[r2SCAN] interstitial Cu near the interface of amorphous HfO2 on amorphous InGaZn4O7, 1.7 Å into the amorphous InGaZn4O7 from interface 2, bonded to 4 O at charge +3, bonded to 3 O + 2 Zn at charge +1 (remark: one site in one model; shallow levels aren't counted; includes a wider rearrangement of the stack; the defect moves or rebonds away from this site; its depth differs with its charge): equilibrium trap charge state with EF at Ev of a-InGaZn₄O₇ = 3 e, equilibrium charge state at EF = EC in a-InGaZn₄O₇ = 2 e
[r2SCAN] O vacancy with added N near the amorphous Al₂O₃/amorphous InGaZn₄O₇ interface, depth in a-InGaZn₄O₇ = 2.2 Å, relative to interface 1 (remark: one site in one model; shallow levels aren't counted; the defect moves or rebonds away from this site; includes a wider rearrangement of the stack; a more oxidized form may be more stable): equilibrium trap charge state with EF at Ev of a-InGaZn₄O₇ = 5 e